Calculated properties

H3PO4-assisted reaction of H2O with Si(OSiH3)3-F (a fluorinated SiO2 model cluster) that breaks the Si-F bond in aqueous solution, associative attack at 1 molar etchant, with 3 more water molecules included explicitly / LC-ωPBE-D3(BJ)/SMD//B3LYP-D4 (remark: this method missed its lab check; a structure keeps a stray imaginary mode) / relative free energy at 25 °C of the adduct formed as the second intermediate, with the sum of the isolated reactants set to zero: 58.0 kJ mol⁻¹
aqueous cleavage of the Si-Ge bond of Si(OSiH3)3-GeH3 (a cluster model of SiGe under its native oxide) by HF, associative attack at 1 molar etchant, with 3 more water molecules included explicitly / ωB97M-V/SMD//B3LYP-D4 (remark: this method missed its lab check; a structure keeps a stray imaginary mode) / free energy of intermediate 2, with the bond cleaved and a new group on the centre, relative to the isolated reactants at 25 °C: 36.4 kJ mol⁻¹
the aqueous cleavage of the Si-N bond of SiF3-NHSiH3 (a cluster model of silicon nitride) by acid hydrolysis with H3O⁺, 3 further explicit waters, etchant at 1 mol/L, associative path / DLPNO-CCSD(T)/CBS//B3LYP-D4 plus ωB97M-V/SMD solvation (remark: this method missed its lab check; a structure keeps a stray imaginary mode; probably too high, as the hydronium must stay beside the bond) / relative free energy at 25 °C of the adduct formed as the second intermediate, with the sum of the isolated reactants set to zero: 11.2 kJ mol⁻¹
rupture of the Si–O linkage of Si(OH)3-OSiH3 (a molecular model of SiO2) on attack by HF together with CH3COOH in water, associative reaction path, 1 M etchant as a preformed complex, 3 added explicit waters / r2SCAN-D4/SMD//B3LYP-D4 (remark: this method missed its lab check; a structure keeps a stray imaginary mode) / relative free energy at 25 °C of the adduct formed as the second intermediate, with the sum of the isolated reactants set to zero: 14.2 kJ mol⁻¹